* Ta5Mo4Pt intermetallic [No. 123], (110) slab, 4.6-Å-thick slab: vdW-DF3-opt2 (remark: doubtful: it includes the strain energy of another functional's geometry) surface formation energy 2.78 J/m²
* Rb2MgCdF6 (rubidium magnesium cadmium fluoride) [No. 123], point defect O_{F} (next to 2 Cd), 1 out of 18: r2SCAN substitutional energy 3.88 eV
* CuAlSe2 [P42/m], (101) surface, 16.7 Å film: PBEsol surface formation energy 0.40 J/m²
* Zr2Sn3S7Se3 [No. 8], isolated sheet, 2-layer stack: r2SCAN+D3(BJ) ionization potential (IP) 6.53 eV
* Sc2PN [P4/mmm]: LDA electronic DOS in a window of about ±0.4 eV centered on the Fermi energy 0.097 states/eV per atom, formation energy referenced to the Fm-3m phases of ScN and ScP 410.4 meV/atom
* LaRu2GeP [No. 107], neutral point defect La_{i}, supercell of 25 atoms: rev-vdW-DF2 electronic DOS in a window of about ±0.4 eV centered on the Fermi energy 0.409 states/eV per atom
* Nb4Ru5Co intermetallic [No. 12]: r2SCAN minimum nearest-neighbour distance 2.580 Å
* RhNi3Al4 intermetallic [No. 123], (110) slab, 6.1-Å-thick slab: HSE06 (remark: doubtful: the k-mesh, or the interpolation on it, may be too coarse) work function Φ 4.86 eV